Simulation summary

## oxygen vacancy in amorphous In–Ga–Zn–O (In:Ga:Zn = 5:1:3), simulation cell of 168 atoms, sample ID 2, Fermi level at the conduction band bottom, energies vs. ½O2
DD-PBE0 results
remark: a learned potential made the glass; not checked against measurements
formation energy at the most stable site in charge state +2: 2.20 eV
formation energy at the most stable site in charge state 0: 2.29 eV

## H_i in amorphous InGaZnO4 generated with a cooling rate of 3 K/ps, simulation cell of 168 atoms, sample ID 6, Fermi level at the conduction band bottom, energies vs. ½H2
r²SCAN results
remark: a learned potential made the glass; not checked against measurements
formation energy at the most stable site in charge state +1: -1.34 eV
most-stable-site formation energy (charge -1, only hydridic H counted at -1): 1.01 eV

## vacant O site in amorphous In–Ga oxide (In:Ga = 3:1), average over samples, Fermi energy at the conduction band bottom, with respect to ½O2
DD-PBE0 results
remark: a learned potential made the glass; not checked against measurements
formation energy at the most stable site in charge state +2: 1.93 eV
formation energy at the most stable site in charge state 0: 2.31 eV

## interstitial H in non-crystalline In-Ga oxide of metal ratio In:Ga = 1:1, simulation cell of 180 atoms, sample ID 4, Fermi level at the conduction band bottom, energies vs. ½H2
HISS results
remark: a learned potential made the glass; not checked against measurements
formation energy at the most stable site in charge state +1: -0.84 eV
most-stable-site formation energy (charge -1, only hydridic H counted at -1): 0.29 eV

## interstitial H in amorphous Ga-Zn oxide (Ga:Zn = 5:1), 174-atom sample no. 6, Fermi level at the conduction band minimum, against ½H2
DD-PBE0 results
remark: a learned potential made the glass; not checked against measurements
formation energy at the most stable site in charge state +1: -0.35 eV
most-stable-site formation energy (charge -1, only hydridic H counted at -1): -0.38 eV

## interstitial H in non-crystalline In-Zn oxide of metal ratio In:Zn = 1:2, simulation cell of 156 atoms, sample ID 6, Fermi level at the conduction band bottom, energies vs. ½H2
DD-PBE0 results
remark: a learned potential made the glass; not checked against measurements; includes a lasting rearrangement of the glass
minimum E_form over sites (q = -1, hydroxyl next to 2 trapped electrons): 0.45 eV

## oxygen vacancy in amorphous In–Ga–Zn–O (In:Ga:Zn = 3:1:1), simulation cell of 168 atoms, sample ID 5, Fermi level at the conduction band bottom, energies vs. ½O2
r²SCAN results
remark: a learned potential made the glass; not checked against measurements
formation energy at the most stable site in charge state +2: 1.93 eV
formation energy at the most stable site in charge state 0: 2.63 eV

## H_i in a-In-Ga-Zn-O (In:Ga:Zn = 2:1:2), simulation cell of 161 atoms, sample ID 7, Fermi level at the conduction band bottom, energies vs. ½H2
HISS results
remark: a learned potential made the glass; not checked against measurements; includes a lasting rearrangement of the glass
minimum E_form over sites (q = -1, hydroxyl next to 2 trapped electrons): -0.41 eV

## oxygen vacancy in amorphous In–Ga–Zn–O (In:Ga:Zn = 1:3:6), simulation cell of 154 atoms, sample ID 6, Fermi level at the conduction band bottom, energies vs. ½O2
HSE06 (relaxed in HSE06) results
remark: a learned potential made the glass; not checked against measurements
formation energy at the most stable site in charge state +2: 2.44 eV
formation energy at the most stable site in charge state 0: 2.30 eV

## interstitial H in amorphous In-Ga-Zn oxide (In:Ga:Zn = 4:1:1), 174-atom sample no. 5, Fermi level at the conduction band minimum, against ½H2
HISS results
remark: a learned potential made the glass; not checked against measurements
most-stable-site formation energy (charge -1, only hydridic H counted at -1): 0.18 eV

## H_i in a-In-Ga-Zn-O (In:Ga:Zn = 1:4:1), simulation cell of 174 atoms, sample ID 3, Fermi level at the conduction band bottom, energies vs. ½H2
HSE results
remark: a learned potential made the glass; not checked against measurements; includes a lasting rearrangement of the glass
minimum E_form over sites (q = -1, hydroxyl next to 2 trapped electrons): -0.05 eV

## H_i in a-In-Ga-Zn-O (In:Ga:Zn = 2:3:1), simulation cell of 174 atoms, sample ID 4, Fermi level at the conduction band bottom, energies vs. ½H2
r²SCAN results
remark: a learned potential made the glass; not checked against measurements; includes a lasting rearrangement of the glass
minimum E_form over sites (q = -1, hydroxyl next to 2 trapped electrons): 0.13 eV

## oxygen vacancy in amorphous In–Ga–Zn–O (In:Ga:Zn = 1:1:4), simulation cell of 156 atoms, sample ID 2, Fermi level at the conduction band bottom, energies vs. ½O2
HSE results
remark: a learned potential made the glass; not checked against measurements
formation energy at the most stable site in charge state 0: 2.72 eV

## oxygen vacancy in amorphous In–Ga–Zn–O (In:Ga:Zn = 1:2:1), simulation cell of 171 atoms, sample ID 6, Fermi level at the conduction band bottom, energies vs. ½O2
HSE results
remark: a learned potential made the glass; not checked against measurements
formation energy at the most stable site in charge state +2: 2.37 eV
formation energy at the most stable site in charge state 0: 2.45 eV

## oxygen vacancy in amorphous In–Ga–Zn–O (In:Ga:Zn = 10:1:1), average over samples, Fermi energy at the conduction band bottom, with respect to ½O2
r²SCAN results
remark: a learned potential made the glass; not checked against measurements
formation energy at the most stable site in charge state +2: 1.07 eV
formation energy at the most stable site in charge state 0: 2.48 eV

## O vacancy in a-Ga2O3, simulation cell of 180 atoms, sample ID 6, Fermi level at the conduction band bottom, energies vs. ½O2
HSE06 (relaxed in HSE06) results
remark: a learned potential made the glass; not checked against measurements
formation energy at the most stable site in charge state 0: 2.94 eV

## vacant O site in amorphous In–Zn oxide (In:Zn = 2:1), simulation cell of 168 atoms, sample ID 4, Fermi level at the conduction band bottom, energies vs. ½O2
HISS results
remark: a learned potential made the glass; not checked against measurements
formation energy at the most stable site in charge state +2: 2.20 eV
formation energy at the most stable site in charge state 0: 2.89 eV

## oxygen vacancy in amorphous In–Ga–Zn–O (In:Ga:Zn = 3:1:2), simulation cell of 168 atoms, sample ID 2, Fermi level at the conduction band bottom, energies vs. ½O2
HSE06 (relaxed in HSE06) results
remark: a learned potential made the glass; not checked against measurements
formation energy at the most stable site in charge state +2: 1.70 eV
formation energy at the most stable site in charge state 0: 2.24 eV

## vacant O site in amorphous In–Ga oxide (In:Ga = 1:5), average over samples, Fermi energy at the conduction band bottom, with respect to ½O2
DD-PBE0 results
remark: a learned potential made the glass; not checked against measurements
formation energy at the most stable site in charge state +2: 3.85 eV
formation energy at the most stable site in charge state 0: 2.79 eV

## interstitial H in amorphous In2O3, 180-atom sample no. 1, Fermi level at the conduction band minimum, against ½H2
HISS results
remark: a learned potential made the glass; not checked against measurements
formation energy at the most stable site in charge state +1: -1.12 eV
most-stable-site formation energy (charge -1, only hydridic H counted at -1): 0.94 eV

## interstitial H in non-crystalline Ga-Zn oxide of metal ratio Ga:Zn = 1:5, simulation cell of 150 atoms, sample ID 7, Fermi level at the conduction band bottom, energies vs. ½H2
HSE results
remark: a learned potential made the glass; not checked against measurements
formation energy at the most stable site in charge state +1: -0.97 eV
most-stable-site formation energy (charge -1, only hydridic H counted at -1): 0.35 eV

## vacant O site in amorphous In–Zn oxide (In:Zn = 5:1), simulation cell of 174 atoms, sample ID 6, Fermi level at the conduction band bottom, energies vs. ½O2
HSE results
remark: a learned potential made the glass; not checked against measurements
formation energy at the most stable site in charge state +2: 1.26 eV
formation energy at the most stable site in charge state 0: 2.80 eV

## oxygen vacancy in amorphous In–Ga–Zn–O (In:Ga:Zn = 5:1:6), simulation cell of 162 atoms, sample ID 7, Fermi level at the conduction band bottom, energies vs. ½O2
r²SCAN results
remark: a learned potential made the glass; not checked against measurements
formation energy at the most stable site in charge state 0: 2.59 eV

## H_i in a-In-Ga-Zn-O (In:Ga:Zn = 2:1:1), average over samples, Fermi energy at the conduction band bottom, with respect to ½H2
HISS results
remark: a learned potential made the glass; not checked against measurements
formation energy at the most stable site in charge state +1: -0.95 eV
most-stable-site formation energy (charge -1, only hydridic H counted at -1): 0.39 eV

## oxygen vacancy in amorphous In–Ga–Zn–O (In:Ga:Zn = 1:1:2), simulation cell of 162 atoms, sample ID 5, Fermi level at the conduction band bottom, energies vs. ½O2
HSE06 (relaxed in HSE06) results
remark: a learned potential made the glass; not checked against measurements
formation energy at the most stable site in charge state +2: 2.88 eV
formation energy at the most stable site in charge state 0: 2.48 eV